DFT results

Formula & Space group & Functional & Remark & Energy relative to the composition-weighted average of MgAg and MgAu in their Pm-3m forms [meV/atom] \\
\hline
Mg2AgAu & P4/mmm & PET-OMAD-S (machine-learned potential) & doubtful: the cell and its end members may not have kept one structure & -7.576 \\